DFT results

compound & system & theory & remark & dissociation energy (T = 0 K) [eV] \\
\hline
gas-phase dissociation SiMe3(OiPr)⁺ → SiMe3 + OiPr⁺ (rearranged) & - & ωB97M-V//ωB97X-D3(BJ) & not checked against measurements & 1.64 \\
the gas-phase dissociation 1-C4F8⁺ → CF3CFCFCF2⁺ + F & parent molecule: octafluoro-1-butene & ωB97M-V//ωB97X-D3(BJ) & not checked against measurements & 2.66 \\
gas-phase dissociation Ta(NEt)F3⁻ → TaF3 + NEt⁻ & - & ωB97M-V//ωB97X-D3(BJ) & not checked against measurements & 6.05 \\
gas-phase dissociation Fe(CO)4(SMe2)⁺ → Fe(CO)3(SMe2)⁺ + CO & - & ωB97M-V//ωB97X-D3(BJ) & not checked against measurements; far from the other functionals; the double hybrid and the other functionals disagree; a ground state's spin is unsure & 0.96 \\
gas-phase dissociation Ru(PhEt)(dmbd)⁺ → Ru(dmbd)⁺ + PhEt & PhEt: ethylbenzene, dmbd: 2,3-dimethylbutadiene & ωB97M-V//ωB97X-D3(BJ) & not checked against measurements & 3.15 \\
gas-phase dissociation GeH3(NMe2)⁺ → GeH3 + NMe2⁺ & - & ωB97M-V//ωB97X-D3(BJ) & not checked against measurements; a ground state's spin is unsure; the ion is taken intact, though it has a lower isomer & 4.08 \\
gas-phase reaction Hf(OH)2⁻ → Hf(OH)⁻ + OH & - & ωB97M-V//ωB97X-D3(BJ) & not checked against measurements; an electronic state is unsure & 5.87 \\
the gas-phase dissociation IrCp(CO)(OH2)⁺ → Ir(CO)(OH2)⁺ + Cp & - & ωB97M-V//ωB97X-D3(BJ) & not checked against measurements & 4.23 \\
TaCl5(AsH3)⁻(g) → TaCl4(AsH3)⁻(g) + Cl(g) & - & ωB97M-V//ωB97X-D3(BJ) & not checked against measurements & 4.14 \\
gas-phase dissociation Zr(OEt)⁺ → Zr + OEt⁺ (rearranged) & - & ωB97M-V//ωB97X-D3(BJ) & not checked against measurements; an atom's spin-orbit lowering may be too small & 5.05 \\
the gas-phase dissociation AlH3(OH2)⁺ → AlH2(OH2) + H⁺ & - & ωB97M-V//ωB97X-D3(BJ) & not checked against measurements & 8.22 \\
gas-phase dissociation SiCl2(OSiH3)⁺ → SiCl2 + SiH3O⁺ (rearranged) & - & ωB97M-V//ωB97X-D3(BJ) & not checked against measurements & 2.57 \\